| Compound | Space group | System | Method | Remark | Result |
|---|---|---|---|---|---|
| sinoite (disilicon dinitride oxide) | - | F_O-V_Si, charge -2, C1 symmetry | HSE06 at r2SCAN's lattice | - | fluorine–silicon bond distance in the defect center 1.575 Å |
| fluorinated monoclinic HfO2(001), with 7.6 bridging F per nm² | - | F atom (in F3Si; bonded to Si; one of 2 alike) of reacted SiF4 (split into F3Si (on Hf and O) and F (on Hf)), coverage 0.95 per nm² | r2SCAN+rVV10 | one of several forms of this termination; the surface is metastable, as it has a lower form; other products may be lower | r(F-Si) 1.56 Å; height along the surface normal, measured from the adsorbate-free slab's topmost heavy atom 2.1 Å |
| 4H-silicon carbide | P6_3mc | F_C-N_C, 4H polytype, charge -1, C1 symmetry | HSE06 at r2SCAN's lattice | - | smallest bond length r(F–Si) at the defect centre 1.633 Å; mean separation of the defect's nitrogen atom from 2 neighbouring silicon atoms 1.748 Å |
| 2×1-reconstructed Si(100) slab with both atoms of every dimer singly F-terminated | - | surface F atom (bonded to Si, and to Al of the adsorbate; 0.1 Å above the adsorbate-free surface's top heavy atom) beside reacted AlEt3 (split into C4H10AlF (with F from the slab, on F) and C2H5 (on Si)), coverage 0.85 per nm² | r2SCAN+rVV10 | other products may be lower | r(F-Si) 1.68 Å; surface–adsorbate F–Al bond length 2.03 Å |